Calculated properties

rev-vdW-DF2 run on the reaction Ti(N(CH3)2)2(Cp)* → Ti(N(CH3)2)(Cp)* + N(CH3)2* on Al-terminated Al3Ti(110) (remark: this method puts whole depositions too far uphill) finished: ΔE of reaction with adsorbates at infinite separation = -0.46 eV
r2SCAN on r2SCAN+rVV10 geometries run on bare, unpassivated amorphous InGaZnO4, O atom (bonded to Ru) of intact adsorbed RuO4, θ = 0.86 nm⁻² (remark: one small patch, and a learned potential made the glass) finished: Bader effective charge of oxygen in the ground state = -0.47 e
rev-vdW-DF2 run on CHC adsorbed on Mo(110), simulation cell of 1.12 nm² in the surface plane (remark: a forced packing, past saturation) finished: surface work function at 8.0 adsorbates/nm² = 4.01 eV, mean Bader partial charge summed over each adsorbate, at 8.0 adsorbates per square nanometer = -1.07 e
DD-r2SCAN run on α-quartz silicon dioxide, Ga_Si–H_i, total magnetic moment 1 μB for q = -1 and 0 μB for q = -2, metastable configuration at q = -2 (remark: it has rearranged away from the named sites; one charge is never the lowest (negative U); the pair isn't bound at some charges; such barriers missed their lab check, and real ones can be far lower) finished: classical barrier for electron capture at charge state -1 (configuration-coordinate diagram) = 0.01 eV, nonradiative electron capture barrier in the Marcus approximation, charge state -1 before capture = 0.02 eV
detailed balance with unit sticking on RPBE//rev-vdW-DF2 run on NO on the Mo/Si-terminated (110) surface of tetragonal MoSi2 (remark: the same calculation in rev-vdW-DF2 missed its lab check on binding energies; some starts fell apart, so it may be short-lived) finished: log₁₀ of the desorption rate coefficient in s⁻¹ at 200 °C = -6.8, log₁₀ of the desorption rate coefficient in s⁻¹ at 300 °C = -2.6, log₁₀ of the desorption rate coefficient in s⁻¹ at 400 °C = 0.3
HSE run on rhombohedral germanium monotelluride, Ta_Ge (remark: a charge may not be stable; a further charge may be stable; this method missed its lab check) finished: highest stable charge state = 3 e
r2SCAN+rVV10 run on DMAC (AlMe2Cl) on bare GaAs(110), intact molecule, surface coverage 0.74 nm^-2 (remark: this method missed its lab check; counts from the monomer, though the vapour can be largely dimers) finished: adsorption energy (negative if bound) = -1.60 eV
rev-vdW-DF2 run on Cu 4-mer on clean Si(100) reconstructed p(2×2) with buckled dimers, lowest-energy structure found, unreacted with the surface (remark: the same calculation in r2SCAN+rVV10 missed its lab check) finished: binding energy per atom relative to isolated adatoms (positive = bound) = 0.27 eV, energy per atom above the bulk-metal reference = 0.46 eV, binding energy per atom relative to free atoms (positive = bound) = 3.14 eV, dissociation energy into adsorbed 2-atom and 2-atom clusters = 0.56 eV
rev-vdW-DF2//r2SCAN+rVV10 run on Si(OMe)4 adsorbed on hydroxylated α-Al2O3(0001), with 15.3 bridging OH per nm², intact molecule, surface coverage 0.73 nm^-2 (remark: not checked against measurements) finished: adsorption energy (negative if bound) = -0.73 eV
r2SCAN+rVV10 run on suspended 6-cation-layer-thick TiO2 membrane cut parallel to the (112) plane of anatase (I41/amd), 29 Å² surface cell, 1 HCl added to each of the top and bottom faces (remark: not checked against measurements) finished: mean metal–ligand bond distance ⟨d⟩ in metal layer 1 numbered from the surface and averaged over the two faces = 1.937 Å, mean metal–ligand bond distance ⟨d⟩ in metal layer 2 numbered from the surface and averaged over the two faces = 1.940 Å, mean metal–ligand bond distance ⟨d⟩ in metal layer 3 numbered from the surface and averaged over the two faces = 1.945 Å
ωB97M-V//ωB97X-D3(BJ) run on SiH(g) + e⁻ → Si(g) + H⁻(g) (remark: not checked against measurements) finished: Eth (thermochemical, 0 K) = 2.33 eV
ωB97M-V with measured sublimation enthalpies run on reaction Ta((CH3)3CN)(N(CH3)2)3(g) → Ta(s) + CH3C(CH2)CH3(g) + 3 CH3NCH2(g) + 2 H2(g) + 1/2 N2(g) (remark: this method missed its lab check) finished: heat of reaction at 298 K (ΔH) = 4.71 eV
r²SCAN run on baddeleyite-type hafnia, S_O, q = +2, 3-fold coordinated O site, host O–Hf bond lengths 2.04–2.14 Å finished: Bader charge of one O atom 2.1 Å from the defect center = -1.18 e, Hf Bader charge (mean of 2 atoms, 2.3 Å from defect centre) = 2.56 e, O QTAIM charge (single atom, 2.7 Å from the defect centre, lower-valued of 2 site types there) = -1.36 e, Bader charge of one O atom 2.7 Å from the defect center (higher value of the 2 types at that distance) = -1.27 e, Bader charge of one Hf atom 2.8 Å from the defect center = 2.62 e, O Bader charge (mean of 3 atoms, 2.8 Å from defect centre) = -1.32 e
ωB97M-V//ωB97X-D3(BJ) run on protolytic cleavage of a ligand from NbCl5 by (CH3)3CNH2 yielding Nb((CH3)3CNH)Cl4 and HCl in the gas phase (remark: this method missed its lab check on transition metals' reaction enthalpies) finished: enthalpy of reaction at 298 K = 3.0 kJ mol⁻¹, ΔGr at 1 bar and 100 °C = 9.4 kJ mol⁻¹, ΔGr at 1 bar and 200 °C = 11.6 kJ mol⁻¹, ΔGr at 1 bar and 300 °C = 13.7 kJ mol⁻¹, ΔGr at 1 bar and 400 °C = 15.7 kJ mol⁻¹
r2SCAN-D4//ωB97X-D3(BJ) run on gas-phase dissociative ionization e⁻ + ZnMe(OMe) → ZnMe + OCH3⁺ (rearranged) + 2 e⁻ (remark: not checked against measurements) finished: Eth (thermochemical, 0 K) = 10.95 eV
GGA-PBEsol run on Rh self-diffusion along the coincidence interface of Rh(111) with N-terminated TiN(111), near-coincidence 16:13 cell, rotated through 13.9°, TiN layer under -0.4% and -0.4% in-plane strain (remark: the same calculation in r2SCAN missed its lab check; an idealized interface) finished: Rh vacancy formation energy = 0.65 eV, Rh self-interstitial formation energy = 4.26 eV
GGA-PBEsol run on C-doped Σ13 (431)[-111] symmetric tilt grain boundary in fcc Cu, one segregated atom for every 0.98 nm² of boundary (remark: the same calculation in r2SCAN missed its lab check) finished: min E_seg vs. interstitial solute in bulk Cu (E_seg < 0: segregation favored) = -0.87 eV
ωB97M-V//ωB97X-D3(BJ) run on gaseous GaH3(OH2), name: aquatrihydridogallium finished: energy of the relaxed cation relative to the cation at the neutral geometry = -1.09 eV
r²SCAN run on Al7BN8 (space group Cm), C_B, atomically ordered alloy finished: no. of unpaired e⁻ (charge +1) = 0.0, no. of unpaired e⁻ (charge 0) = 1, no. of unpaired e⁻ (charge -1) = 0.0, local magnetic moment on the C atom in charge state 0, within its PAW sphere = 0.46 μ_B
PBE0-D3(BJ) on r2SCAN+rVV10 geometries run on amorphous SiBCN with 8% H (modelled as Si28B24N54C8H10), one H2O molecule, at one cell's lowest site, centred 2.28 Å from the nearest atom of the undisturbed glass, closest contact O to Si 2.20 Å (remark: not checked against measurements; the glass is a bond-switching model; for the intact gas, which may also react with the glass) finished: solution energy E_sol (gas-phase reference, negative = bound) = -0.83 eV
RPBE on rescaled r2SCAN geometries run on CuAl2 (space group I4/mcm), Cl trapped at a vacancy of Al, Cl next to 4 Al and 2 Cu, including the vacancy's formation, Cl taken from HCl with release of H2, removed Al referred to the pure element (remark: not checked against measurements) finished: solution energy without ZPE correction = 2.14 eV, zero-point-corrected dissolution energy (zero-point term from r²SCAN) = 2.13 eV
DD-RSH-CAM run on zinc-blende CdS (space group F-43m), interstitial As (remark: a lower state may be missing; this method missed its lab check) finished: trap level Et − Ev (0/+1) = 1.94 eV, trap depth Ec − Et (0/+1) = 0.74 eV
B2GP-PLYP-D3(BJ)//ωB97X-D3(BJ) run on electron-impact fragmentation of SiCl3(OSiH3) gas into the cation SiCl2(OSiH3)⁺ and the atomic anion Cl⁻ (remark: not checked against measurements) finished: Eth (thermochemical, 0 K) = 8.47 eV
ωB97X-D3(BJ) run on gaseous GaCpMe2, name: (cyclopentadienyl)dimethylgallium finished: zero-point vibrational energy = 4.243 eV
PBE0-D3(BJ)//ωB97X-D3(BJ) run on dipolar dissociation (DD) of an isolated AlCl2(NC4H8) molecule by electron impact to give AlCl2⁻ and isomerized NC4H8⁺, ligand: pyrrolidino (remark: not checked against measurements) finished: Eth (thermochemical, 0 K) = 6.80 eV
r2SCAN+rVV10 run on β-Si3N4 (0001) slab with 6.0 surface NH2 and 6.0 surface NH per square nanometer, etch step (*N)2(*NH)SiF + ClF3(g) → (*N)2SiF2 + *NH(ClF2) (ClF3 breaking the Si-N back bond (to *NH)), lateral cell area of 1.50 nm² (remark: not checked against measurements) finished: reaction energy with the separated reactants as the zero of energy = 1.40 eV
ωB97M-V//ωB97X-D3(BJ) run on gas-phase ion-pair formation e⁻ + SeH(OiPr) → Se(OiPr)⁺ + H⁻ + e⁻ (remark: not checked against measurements) finished: Eth (thermochemical, 0 K) = 10.53 eV
ωB97M-V/SMD//B3LYP-D4 with 12 explicit outer waters plus a DLPNO-CCSD(T) correction found without them run on complexation equilibrium [Ru(H2O)6]²⁺ + CH2N5⁻ ⇌ [Ru(CH2N5)(H2O)5]⁺ + H2O in water, ligand, in any protonation state: 5-aminotetrazolate (remark: the same calculation in ωB97M-V/SMD missed its lab check; the method's mean absolute error on like measurements is 2.3 log units; a structure keeps a stray imaginary mode) finished: log10 of the complex formation constant at 25 °C = 10.4
scalar-relativistic r2SCAN run on neutral B atom interacting with a neutral Ir atom in vacuum, lowest electronic state found, interaction energy divided by the bare nuclear Coulomb repulsion (remark: not checked against measurements) finished: φ(r = 0.2 Å) = 0.221, φ(r = 0.25 Å) = 0.169, φ(r = 0.3 Å) = 0.133, φ(r = 0.35 Å) = 0.105, φ(r = 0.4 Å) = 0.0832, φ(r = 0.45 Å) = 0.0666
DD-r2SCAN run on wurtzite aluminum nitride (space group P63mc), C_Al, lowest-energy structure taken separately for each charge (remark: not checked against measurements) finished: relaxation volume for q = +1, EF at the VBM = -12.4 Å3, Ω_rel for q = +1 with EF at the conduction-band minimum = -5.4 Å3, biaxial strain coefficient of the formation energy ((001) plane, tensile strain positive) in charge state +1, Fermi energy at the valence-band maximum = 363 meV/%, dE_f/dε (uniaxial stress ∥ [100], tensile ε > 0, q = +1, EF = E_VBM) = 129 meV/%
rev-vdW-DF2 run on reaction NbCp(CO)2* → NbCp(CO)* + CO* on Si-terminated NbSi2(10-12) (remark: this method missed its lab check; the surface itself rearranges) finished: reaction barrier measured from the adsorbed reactant = 0.34 eV
r2SCAN+rVV10 on rescaled PBEsol geometries run on tungsten (W) (space group Im-3m), step running along the [1-11] direction on the (110) facet, non-reconstructed, one atomic layer in height (remark: this method missed its lab check) finished: isolated-step energy per unit length (extrapolated from terrace widths of 6.4 to 14.2 Å) = 214.2 meV/Å